Simulation summary

C4 Mo1 Si2 Ti1 (No. 156) by PBEsol => density of states within about 0.4 eV of the Fermi level 0.316 states/eV per atom
As3 Ga1 In5 N3 (No. 156) by r2SCAN => density of states within about 0.4 eV of the Fermi level 0.278 states/eV per atom